Computed values

Compound  Symmetry  Functional  Result
CdCl2-type nickel chloride  -  r²SCAN+U+rVV10  average Bader volume of Ni 9.9 Å^3; average Bader volume of Cl 24.9 Å^3
AuAlSe2  I-42m, No. 121  r²SCAN+rVV10  average Bader volume of Au 27.3 Å^3; average Bader volume of Al 6.8 Å^3; average Bader volume of Se 33.7 Å^3
Ba2Hg3Pd7O14  C2/m, No. 12  r2SCAN  average Bader volume of Ba 23.5 Å^3; average Bader volume of Hg 19.9 Å^3; average Bader volume of Pd 13.1 Å^3; average Bader volume of O 11.9 Å^3
Nb3VB7  Cmcm, No. 63  r2SCAN  average Bader volume of Nb 12.1 Å^3; average Bader volume of V 7.9 Å^3; average Bader volume of B 8.3 Å^3
SmNiSi2  Cmcm, No. 63  r2SCAN  average Bader volume of Sm 17.5 Å^3; average Bader volume of Ni 14.7 Å^3; average Bader volume of Si 17.3 Å^3
potassium magnesium phosphate  P21/c, No. 14  r2SCAN  average Bader volume of K 20.7 Å^3; average Bader volume of Mg 5.1 Å^3; average Bader volume of P 2.8 Å^3; average Bader volume of O 18.4 Å^3
CsKSeO3  P-3m1, No. 164  r2SCAN  average Bader volume of Cs 34.1 Å^3; average Bader volume of K 19.9 Å^3; average Bader volume of Se 19.3 Å^3; average Bader volume of O 17.8 Å^3
Na2LiTlCl4  Cmcm  r²SCAN+rVV10  average Bader volume of Na 9.1 Å^3; average Bader volume of Li 3.4 Å^3; average Bader volume of Tl 30.7 Å^3; average Bader volume of Cl 34.0 Å^3
LaMg3Sb3  R-3, No. 148  r²SCAN+rVV10  average Bader volume of La 24.3 Å^3; average Bader volume of Mg 7.8 Å^3; average Bader volume of Sb 55.7 Å^3
LiAgCl4  C2/c, No. 15  r²SCAN+rVV10  average Bader volume of Li 3.6 Å^3; average Bader volume of Ag 15.6 Å^3; average Bader volume of Cl 28.2 Å^3
MgHg2Te3  Cc  r²SCAN+rVV10  average Bader volume of Mg 7.7 Å^3; average Bader volume of Hg 29.8 Å^3; average Bader volume of Te 46.1 Å^3
Rb3VTeSe3  R3m  r²SCAN+rVV10  average Bader volume of Rb 29.6 Å^3; average Bader volume of V 11.4 Å^3; average Bader volume of Te 50.8 Å^3; average Bader volume of Se 42.8 Å^3
CrPaSe4  C2/c, No. 15  r2SCAN  average Bader volume of Cr 11.1 Å^3; average Bader volume of Pa 19.8 Å^3; average Bader volume of Se 27.4 Å^3
Ti3Si  Cmcm, No. 63  r2SCAN  average Bader volume of Ti 13.0 Å^3; average Bader volume of Si 23.2 Å^3
KMgRhCl6  P312, No. 149  r²SCAN+rVV10  average Bader volume of K 21.7 Å^3; average Bader volume of Mg 5.4 Å^3; average Bader volume of Rh 13.2 Å^3; average Bader volume of Cl 30.5 Å^3
vanadium disulfide  P63mc, No. 186  r²SCAN+rVV10  average Bader volume of V 8.8 Å^3; average Bader volume of S 22.0 Å^3
Tl3Br5Cl  C2/m, No. 12  r²SCAN+rVV10  average Bader volume of Tl 25.1 Å^3; average Bader volume of Br 37.1 Å^3; average Bader volume of Cl 31.0 Å^3
Sc6SiS5  C2/m, No. 12  r2SCAN  average Bader volume of Sc 10.9 Å^3; average Bader volume of Si 27.9 Å^3; average Bader volume of S 25.1 Å^3
CsTlNpSe3  P21/m, No. 11  r²SCAN+rVV10  average Bader volume of Cs 38.2 Å^3; average Bader volume of Tl 32.4 Å^3; average Bader volume of Np 20.8 Å^3; average Bader volume of Se 35.6 Å^3
YCo2As2  P4/nmm, No. 129  r2SCAN  average Bader volume of Y 14.6 Å^3; average Bader volume of Co 13.0 Å^3; average Bader volume of As 18.4 Å^3
C28H46Li2N4  P-1, No. 2  r²SCAN+rVV10  average Bader volume of Li 3.4 Å^3; average Bader volume of C 10.2 Å^3; average Bader volume of N 10.7 Å^3; average Bader volume of H 7.0 Å^3
Zr2Ta2Rh  I4/mmm, No. 139  r2SCAN  average Bader volume of Zr 14.9 Å^3; average Bader volume of Ta 20.3 Å^3; average Bader volume of Rh 22.9 Å^3
Tb3NTe3  P21/c  r²SCAN+rVV10  average Bader volume of Tb 17.7 Å^3; average Bader volume of N 16.2 Å^3; average Bader volume of Te 42.8 Å^3
Ba2NiSi3  P-62m, No. 189  r2SCAN  average Bader volume of Ba 27.5 Å^3; average Bader volume of Ni 15.3 Å^3; average Bader volume of Si 25.5 Å^3